Crystal & Symmetry & Method & Result \\
\hline
OsSbSe & P2$_{1}$/c, #14 & r²SCAN & CB effective mass m$_{e}$* at 18° from the a* direction 1.1 m_e; effective mass m$_{n}$* for electrons 18° away from the c axis 2.0 m_e; b-axis electron effective mass 3.4 m_e \\
CuGdBaTe$_{3}$ & Cmcm, #63 & r2SCAN+rVV10 & electron effective mass m$_{e}$* along the a direction 0.28 m_e; b-axis electron effective mass 0.86 m_e; electron effective mass m$_{e}$* along the c direction 1.2 m_e \\
ZrMgLi$_{2}$Te$_{4}$ & P2/m, #10 & r2SCAN+rVV10 & b-axis electron effective mass 0.14 m_e; effective electron mass m*$_{e}$ (∥ [101]) 0.57 m_e; effective electron mass m*$_{e}$ (∥ [10−1]) 4.8 m_e \\
Sr2Cu2GaAlO7 & Ima2 & r²SCAN & electron effective mass m$_{e}$* along the c direction 2.5 m_e; b-axis electron effective mass 2.9 m_e \\
Cs3RbCu2F9 & P-3m1 & r²SCAN & electron effective mass in the ab plane 38 m_e \\
InBe$_{2}$CsF$_{8}$ & C2/m, #12 & r²SCAN & b-axis electron effective mass 0.77 m_e; electron effective mass m$_{e}$* along the a direction 0.86 m_e; electron effective mass perpendicular to the ab plane 1.4 m_e \\
KNiVO$_{4}$·H$_{2}$O & Pmn2$_{1}$, #31 & r2SCAN+U & electron effective mass m$_{e}$* along the c direction 11 m_e; b-axis electron effective mass 24 m_e; electron effective mass m$_{e}$* along the a direction 31 m_e \\
MgKP & P4/nmm, #129 & r²SCAN & electron effective mass in the ab plane 0.23 m_e; electron effective mass m$_{e}$* along the c direction 0.29 m_e \\